Simulation summary

[PBEsol (partly with r²SCAN force constants) + T-matrix and Boltzmann transport] 4H-carborundum, titanium substitutional on carbon, 4H structure, Ti relaxed to an interstitial-like position next to the vacant hexagonal carbon site, defect charge +2, excluding scattering by free carriers, mean over crystal directions (remark: the same calculation in r2SCAN missed its lab check on dopants that give free carriers; the defect's scattering is probably a little low; rough, as it's largely extrapolated to long waves; from a small supercell, whose images affect the defect strongly): phonon thermal conductivity at 300 K and a defect density of 1 × 10²¹ cm⁻³ = 57.3 W/m-K